1. alpha-phase Al₂O₃ with a clean exposed (1-102) plane, ordered monolayer of the phosphonic acid C6H7O3P (R-PO(OH)2 → RPO3H* + H*, R = phenyl, H* on a surface anion): optB88-vdW on rev-vdW-DF2 geometries (remark: not checked against measurements; a small difference, which magnifies errors; at one density or more, protons moved, so the layer isn't quite the equation's product) incremental reaction energy per added molecule (2.74 → 4.11 nm⁻², negative if exothermic) -4.8 eV
2. clean Ir(111), ordered monolayer of the thiol C6HF5S (R-SH → RS* + ½ H2, R = pentafluorophenyl): r2SCAN+rVV10 on rev-vdW-DF2 geometries (remark: not checked against measurements; a thicker slab probably binds a little more strongly; a small difference, which magnifies errors; at one density or more, a ring has leant over, and binds through its carbons) incremental reaction energy per added molecule (2.62 → 3.14 nm⁻², negative if exothermic) -1.3 eV, incremental reaction energy per added molecule (3.14 → 3.93 nm⁻², negative if exothermic) -0.9 eV
3. bare tetragonal SrTiO3(001), TiO2-ended, ordered monolayer of the sulfonic acid C8H18O3S (R-SO3H → RSO3* + H*, R = octyl, H* on a surface anion): BEEF-vdW on rev-vdW-DF2 geometries (remark: not checked against measurements; a small difference, which magnifies errors) incremental reaction energy per added molecule (2.20 → 3.30 nm⁻², negative if exothermic) -3.0 eV, incremental reaction energy per added molecule (3.30 → 4.95 nm⁻², negative if exothermic) -0.5 eV
4. bare (001)-oriented monoclinic ZrO₂ surface, ordered monolayer of the alcohol C18H38O (R-OH → RO* + H*, R = octadecyl, H* on a surface anion): optB88-vdW on rev-vdW-DF2 geometries (remark: not checked against measurements; the surface may rebuild to a lower form; a small difference, which magnifies errors) incremental reaction energy per added molecule (2.48 → 3.73 nm⁻², negative if exothermic) -4.1 eV